Task: estimate the r2SCAN result for RbKMnF4 (I4mm).
Answer: CBM effective mass 0.51 m_e

Q: What does r2SCAN+D3(BJ) give for orthorhombic AlB3N4 (Imm2) (at a pressure of 6 GPa) (remark: doubtful)?
A: The CBM effective mass is 0.82 m_e.

Task: estimate the mBJ result for Rb2CaH4 (I4/mmm) (remark: doubtful).
Answer: CBM effective mass 1.03 m_e

Q: What does LDA give for rhombohedral Zn5S3Se2 (R3m) (ε_[1-100] = +1.2%, uniaxial)?
A: The CBM effective mass is 0.14 m_e.

Task: estimate the PBE+D3 result for cubic K2SeBr6 (Fm-3m) (ε_[111] = -1%, uniaxial) (remark: doubtful).
Answer: CBM effective mass 0.35 m_e

Q: What does PBE give for BaSnTi2O6 (Pmm2) (remark: doubtful)?
A: The CBM effective mass is 1.27 m_e.

Q: What does PBE give for HfZr2O6 (C2) (-3% uniaxial strain along [001])?
A: The CBM effective mass is 0.65 m_e.

Task: estimate the PBE result for trigonal CdMgSSe (P3m1) ((11-20) biaxial strain, ε∥ = +1.5%, ε⊥ = 0).
Answer: CBM effective mass 0.16 m_e

Task: estimate the PBEsol result for tetragonal Ruddlesden-Popper Sr3Hf2O7 (I4/mmm) (at 4.5 GPa).
Answer: CBM effective mass 0.48 m_e

Task: estimate the PBE result for tetragonal HfTiSi2O8 (I-4m2) (+2.4% isotropic strain within the (001) plane) (remark: doubtful: the k-points may have missed a band edge, or a crossing of bands).
Answer: CBM effective mass 4.03 m_e

Q: What does r2SCAN+D3(BJ) give for Ga4AlSbAs4 (I-4m2)?
A: The CBM effective mass is 0.07 m_e.

Task: estimate the r2SCAN result for rhombohedral Na2Li2OTe (R3m).
Answer: CBM effective mass 0.33 m_e

Task: estimate the PBE result for a sheet of HfZrSe4 (biaxially strained in plane by +2%) (remark: doubtful).
Answer: CBM effective mass 0.34 m_e

Task: estimate the GLLB-SC result for Ruddlesden-Popper Sr2TiO4 (I4/mmm) (at 2 GPa) (remark: doubtful).
Answer: CBM effective mass 0.77 m_e

Task: estimate the PBE result for tetragonal Hf2GeSiO8 (I-4) (+2% isotropic strain within the (100) plane).
Answer: CBM effective mass 1.17 m_e

Task: estimate the GLLB-SC result for tetragonal MgCd2ZnSe4 (I-4).
Answer: CBM effective mass 0.15 m_e